First-principles data

crystal; theory; remark; result
a-(HfO2)0.573(La2O3)0.167(Ta2O5)0.167(SiO2)0.093; r2SCAN with HSE06's shift; a learned potential made the glass; "calculated Eg (Tauc) 5.13 eV; index of refraction (n) for 633 nm light 2.049"
a-Ge15Te55S30; r2SCAN with HSE06's shift; "a learned potential made the glass; this method failed a lab check: Tauc gap, between like materials"; calculated Eg (Tauc) 0.802 eV
a-(SiO2)0.574(ZnO)0.362(P2O5)0.064; r2SCAN with HSE06's shift; a learned potential made the glass; "calculated Eg (Tauc) 5.25 eV; index of refraction (n) for 633 nm light 1.561"
a-(Ta2O5)0.37(SiO2)0.137(TeO2)0.493; r2SCAN with HSE06's shift; a learned potential made the glass; "calculated Eg (Tauc) 4.11 eV; index of refraction (n) for 633 nm light 2.061"
a-(HfO2)0.907(Al2O3)0.06(La2O3)0.033; r2SCAN with HSE06's shift; a learned potential made the glass; "calculated Eg (Tauc) 5.56 eV; index of refraction (n) for 633 nm light 2.062"
a-Sn14Ge43Se43; r2SCAN with HSE06's shift; "a learned potential made the glass; this method failed a lab check: Tauc gap, between like materials"; calculated Eg (Tauc) 0.594 eV
a-Al0.8B0.2O1.018N0.321; r2SCAN with HSE06's shift; a learned potential made the glass; "calculated Eg (Tauc) 5.15 eV; index of refraction (n) for 633 nm light 1.728"
a-(Al2O3)0.515(ZrO2)0.485; r2SCAN with HSE06's shift; a learned potential made the glass; "calculated Eg (Tauc) 5.51 eV; index of refraction (n) for 633 nm light 1.879"
a-(Al2O3)0.418(SiO2)0.507(Y2O3)0.075; r2SCAN with HSE06's shift; a learned potential made the glass; "calculated Eg (Tauc) 6.31 eV; index of refraction (n) for 633 nm light 1.646"
glassy Al2O3-SiO2-ZrO2-MgO (molar ratio 37:28.8:19.2:15.1); r2SCAN with HSE06's shift; a learned potential made the glass; "calculated Eg (Tauc) 5.62 eV; index of refraction (n) for 633 nm light 1.716"
a-Si0.38Ca0.35B0.27O1.121N0.263; r2SCAN with HSE06's shift; a learned potential made the glass; "calculated Eg (Tauc) 5.66 eV; index of refraction (n) for 633 nm light 1.687"
a-(HfO2)0.13(TeO2)0.87; r2SCAN with HSE06's shift; a learned potential made the glass; "calculated Eg (Tauc) 3.65 eV; index of refraction (n) for 633 nm light 2.160"
a-(Ta2O5)0.29(TiO2)0.361(GeO2)0.232(SiO2)0.116; r2SCAN with HSE06's shift; a learned potential made the glass; "calculated Eg (Tauc) 4.49 eV; index of refraction (n) for 633 nm light 2.045"
amorphous Ca35Al33Si32 oxynitride with 25% N; r2SCAN with HSE06's shift; a learned potential made the glass; "calculated Eg (Tauc) 5.15 eV; index of refraction (n) for 633 nm light 1.771"
a-(HfO2)0.54(TiO2)0.31(Al2O3)0.149; r2SCAN with HSE06's shift; a learned potential made the glass; "calculated Eg (Tauc) 4.44 eV; index of refraction (n) for 633 nm light 2.093"
amorphous Si65Al35 oxynitride with 65% N; r2SCAN with HSE06's shift; a learned potential made the glass; "calculated Eg (Tauc) 4.78 eV; index of refraction (n) for 633 nm light 1.907"
a-(HfO2)0.947(La2O3)0.053; r2SCAN with HSE06's shift; a learned potential made the glass; "calculated Eg (Tauc) 5.56 eV; index of refraction (n) for 633 nm light 2.078"
amorphous Ge21Sn6S45Se28; r2SCAN with HSE06's shift; "a learned potential made the glass; this method failed a lab check: Tauc gap, between like materials"; calculated Eg (Tauc) 1.86 eV
a-(ZrO2)0.8(HfO2)0.2; r2SCAN with HSE06's shift; a learned potential made the glass; "calculated Eg (Tauc) 5.14 eV; index of refraction (n) for 633 nm light 2.178"
a-(Y2O3)0.515(TiO2)0.485; r2SCAN with HSE06's shift; a learned potential made the glass; "calculated Eg (Tauc) 4.57 eV; index of refraction (n) for 633 nm light 2.107"
a-(Nb2O5)0.571(La2O3)0.333(TiO2)0.095; r2SCAN with HSE06's shift; a learned potential made the glass; "calculated Eg (Tauc) 4.39 eV; index of refraction (n) for 633 nm light 2.124"
amorphous Si48B18Zn18K16 oxide; r2SCAN with HSE06's shift; a learned potential made the glass; "calculated Eg (Tauc) 5.06 eV; index of refraction (n) for 633 nm light 1.506"
amorphous Si45Te55; r2SCAN with HSE06's shift; "a learned potential made the glass; this method failed a lab check: Tauc gap, between like materials"; calculated Eg (Tauc) 1.17 eV
a-Si0.57Al0.24Zr0.1B0.09O1.427N0.272; r2SCAN with HSE06's shift; a learned potential made the glass; "calculated Eg (Tauc) 4.26 eV; index of refraction (n) for 633 nm light 1.672"